At the PBEsol level, Fr2HCl (R-3m) shows an isotropic shear modulus μ (Hill approximation) of 6.33 GPa, a Hill Young's modulus E_H of 15.90 GPa, a c11 of 17.66 GPa, a c12 of 5.73 GPa and a c13 of 8.33 GPa. At the PBEsol level, neutral antisite Pt on the Au sublattice in Pt4PdAu (P4/mmm) (calculated in a cell of 24 atoms) shows a DOS within ~0.4 eV of E_F of 1.380 states/eV per atom. According to HSE06, a (101) slab of SrCo2Sb2 (I4/mmm) (8.0 Å thin film) has a net magnetic moment μ of 0.74 μB/atom. According to r2SCAN+D3(BJ)-ATM, a neutral missing In atom (site 2 of 3) in Ca2RhIn8 (P4/mmm) (calculated in a cell of 33 atoms) has a DOS within ~0.4 eV of E_F of 0.397 states/eV per atom. According to PBEsol, the (001) surface of NaP (P212121) (15.1 Å film) has a specific surface energy of 0.33 J m-2. At the vdW-DF2 level, Ag2Pt3Cu3 (R-3m) (remark: doubtful: it includes the strain energy of another functional's geometry) shows a ΔH_mix relative to Pt5Cu3 (R-3m) and Ag5Cu3 (R-3m) of 11.60 meV per atom. According to r2SCAN+rVV10+SOC, a sheet of PtVMoSe6 (Cm) (1 layer) has an electron work function of 5.62 eV. At the PBEsol level, a (001) slab of NiCu (C2/m) (11.5 Å thin film) shows a DOS within ~0.2 eV of E_F of 1.187 states/eV per atom, a spin polarization around the Fermi energy of -24.71 % and a maximum spin magnetic moment on a single atom of 0.257 μB.